| compound | symmetry | system | theory | remark | result |
|---|---|---|---|---|---|
| La$_2$PtPdP$_2$ | P$\bar{6}$m2 | +2% biaxial (0001) strain at constant perpendicular cell length | DFT-HSE06 | without LO-TO splitting | highest optical phonon frequency at Γ 244 1/cm |
| MgInAlSe$_4$ | I$\bar{4}$ | (110) biaxial strain, ε = +1% | DFT-HSE06 | - | calculated electronic band gap 2.79 eV |